Calculated properties

clean CoSi2(111) surface with Si–Co–Si trilayer termination, surface Co atom (bonded to 5 Si, and to O of the adsorbate; 0.5 Å below the adsorbate-free surface's top heavy atom) beside reacted O3 (split into 2 × O (on Si) and O (on Co and Si)), adsorbed at a surface density of 0.91 × 10¹⁴ per cm²
functional: r2SCAN+rVV10
remark: other products may be lower
shortest bond length Co-Si: 2.24 Å
longest bond length Co-Si: 2.36 Å
bond length Co-O (to the adsorbate): 1.99 Å